First-principles data

[DFT-PBE] ordered Hf0.5Ti0.5O2 (P21/m), neutral vacant Hf site (Va_Hf), 24-atom cell (remark: doubtful): largest local spin magnetic moment μ_spin = 0.738 μ_B
[DFT-r2SCAN] CrAsS4, 2D sheet (remark: not the ground state): largest local spin magnetic moment μ_spin = 2.978 μ_B